First-principles data

the aqueous reaction HF + Ti(OH)3(OSi(OH)3) → SiF(OH)3 + Ti(OH)4 (undissociated molecules at 1 mol/L in pure water, no explicit solvent) was studied in ωB97M-V/C-PCM//B3LYP-D4 (remark: checked against only a few measurements), where its free energy of reaction ΔGr (T = 25 °C) equals -29.3 kJ/mol.
the formation of SiH3(OH) and GeBr(OH)3 from HBr and Ge(OH)3(OSiH3) in aqueous solution (undissociated species, c = 1 mol/L, pure H2O as implicit solvent only) was studied in PBE0-D3(BJ)/SMD//B3LYP-D4 (remark: checked against only a few measurements), where its free energy of reaction ΔGr (T = 25 °C) equals -36.7 kJ/mol.
the formation of SiHF(SiH3)(OSiH3) and H2O from SiHF(SiH3)2 and H2O2 in aqueous solution (undissociated species, c = 1 mol/L, pure H2O as implicit solvent only) was studied in ωB97M-V/SMD//B3LYP-D4 (remark: checked against only a few measurements), where its free energy of reaction ΔGr (T = 25 °C) equals -527.6 kJ/mol and its electronic reaction energy ΔE equals -545.0 kJ/mol.
the solution reaction HCl + Zr(OH)3(OZrF(OH)2) → ZrFCl(OH)2 + Zr(OH)4 (solvent: water) (undissociated species, c = 1 mol/L, pure H2O as implicit solvent only) was studied in r²SCAN-D4/SMD//B3LYP-D4 (remark: checked against only a few measurements), where its free energy of reaction ΔGr (T = 25 °C) equals -27.7 kJ/mol.
the aqueous reaction HF + SiF(OH)3 → H2O + SiF2(OH)2 (undissociated molecules at 1 mol/L in pure water, no explicit solvent) was studied in ωB97M-V/C-PCM//B3LYP-D4 (remark: checked against only a few measurements), where its free energy of reaction ΔGr (T = 25 °C) equals -26.2 kJ/mol.
Within ωB97M-V/C-PCM//B3LYP-D4, Si(OH)(CH3)2(OSiH3) + H3PO4 = Si(OH)(CH3)2(OP(O)(OH)2) + SiH3(OH) (aqueous, forward reaction) (undissociated species, c = 1 mol/L, pure H2O as implicit solvent only) (remark: checked against only a few measurements) is found to have a free energy of reaction ΔGr (T = 25 °C) of 4.5 kJ/mol.
Within ωB97M-V/C-PCM//B3LYP-D4, the aqueous reaction HOOCCOOH + Ga(OH)2(OGa(OH)2(H2O))(H2O) → Ga(OH)2(OC(O)(C(O)(OH)))(H2O) + Ga(OH)3(H2O) (undissociated species, c = 1 mol/L, pure H2O as implicit solvent only) (remark: checked against only a few measurements) is found to have a free energy of reaction ΔGr (T = 25 °C) of 20.2 kJ/mol.
the aqueous reaction HCl + Al(OH)2(SbH2)(H2O) → AlCl(OH)2(H2O) + SbH3 (undissociated molecules at 1 mol/L in pure water, no explicit solvent) was studied in r²SCAN-D4/SMD//B3LYP-D4 (remark: checked against only a few measurements), where its free energy of reaction ΔGr (T = 25 °C) equals -124.9 kJ/mol.
Within ωB97M-V/SMD//B3LYP-D4, the formation of SiH(OH)3 and GeH4 from H2O and SiH(OH)2(GeH3) in aqueous solution (undissociated species, c = 1 mol/L, pure H2O as implicit solvent only) (remark: checked against only a few measurements) is found to have a free energy of reaction ΔGr (T = 25 °C) of -113.5 kJ/mol and an electronic reaction energy ΔE of -98.0 kJ/mol.
the formation of Si(OH)(CH3)(NH2)2 and SiH3(NH2) from Si(CH3)(NH2)2(NHSiH3) and H2O in aqueous solution (undissociated species, c = 1 mol/L, pure H2O as implicit solvent only) was studied in PBE0-D3(BJ)/SMD//B3LYP-D4 (remark: checked against only a few measurements), where its free energy of reaction ΔGr (T = 25 °C) equals -37.9 kJ/mol.
the aqueous-phase conversion of Ge(OH)3(OGe(OH)3) and H2SO4 into S(O)2(OH)(OGe(OH)3) and Ge(OH)4 (undissociated species, c = 1 mol/L, pure H2O as implicit solvent only) was studied in PBE0-D3(BJ)/SMD//B3LYP-D4 (remark: checked against only a few measurements), where its free energy of reaction ΔGr (T = 25 °C) equals -1.5 kJ/mol.
Within LC-ωPBE-D3(BJ)/SMD//B3LYP-D4, the aqueous reaction H2O + Si(OH)3(OIn(OH)2(H2O)) → Si(OH)4 + In(OH)3(H2O) (undissociated molecules at 1 mol/L in pure water, no explicit solvent) (remark: checked against only a few measurements) is found to have a free energy of reaction ΔGr (T = 25 °C) of 13.1 kJ/mol.